[DFT (PBEsol)] tetragonal CrMo8 (space group I4/mmm): density of states within about 0.2 eV of the Fermi energy = 0.629 states/eV per atom, Voigt–Reuss–Hill shear modulus = 122.2 GPa, Hill-averaged Young's modulus = 319.8 GPa, elastic tensor component C11 = 486.8 GPa, elastic tensor component C12 = 171.5 GPa, elastic tensor component C13 = 175.8 GPa